Q: What does r²SCAN give for MoRuSi (Pnma)?
A: The shear modulus is 85 GPa and the Young's modulus is 230 GPa.

Task: estimate the r2SCAN+rVV10 result for Na2InGaSn4 (P2_1, No. 4).
Answer: shear modulus 23 GPa and Young's modulus 59 GPa